DFT results

crystal & symmetry & theory & E_f [eV/atom] \\
\hline
TaMoIr₆ & #123 & r2SCAN & -0.52 \\
Rh₇Pt₅ & #12 & r2SCAN & -0.02 \\
BaGeN & #12 & r2SCAN & -0.63 \\
MgMnF₄ & #15 & r2SCAN+U & -3.36 \\
Pd₆Au₃Sb & #11 & r2SCAN & -0.23 \\
Sc₂SnO & #62 & r2SCAN & -1.94 \\
Rb₂PmPuO₆ & #225 & r2SCAN & -2.68 \\
V6AuGa & Pm-3 & r2SCAN & -0.18 \\
MgNiCl4 & Imma & r2SCAN+U & -1.59 \\
Ba₂Nb₁₅O₃₂ & #148 & r2SCAN & -2.89 \\
NaCuGaF₆ & #15 & r2SCAN+U & -2.61 \\
Pd₈InSb₂ & #8 & r2SCAN & -0.43 \\
Hf₂GaGe₃ & #38 & r2SCAN & -0.51 \\
Ti₅Ru₆Al & #71 & r2SCAN & -0.86 \\
MoPtSi & #62 & r2SCAN & -0.50 \\
Cs₃(O₂)₂ & #43 & r2SCAN+rVV10 & -1.14 \\
Eu3P2S8 & R-3c & r2SCAN+rVV10 & -1.40 \\
YAg₂Al₅ & #71 & r2SCAN & -0.21 \\
MnRuRhSi & F-43m & r2SCAN & -0.64 \\
HgRh₂S₄ & #227 & r2SCAN & -0.54 \\
Ba₂AuSn & #11 & r2SCAN & -0.74 \\
Na₂AgPuBr₆ & #14 & r2SCAN+U & -1.59 \\
MnRhCuSn & #216 & r2SCAN & -0.27 \\
KCuScSe3 & P21/m & r2SCAN+rVV10 & -1.29 \\
Cs2GeTe3 & C2/m & r2SCAN+rVV10 & -0.80 \\
SrCu₃Rh₄O₁₂ & #204 & r2SCAN+U & -1.19 \\
Ni3Sn-type ZrNi₃ & - & r2SCAN & -0.44 \\
Rh₂ZnAl & #123 & r2SCAN & -0.86 \\
Ba₂Mg₃Al & #166 & r2SCAN & -0.11 \\
Ca₂PtCu₃Ga₄ & #115 & r2SCAN & -0.49 \\
MgSO4·11H2O & P-1 & r2SCAN+rVV10 & -1.25 \\
SrAg₂NpBr₈ & #2 & r2SCAN+U & -1.41 \\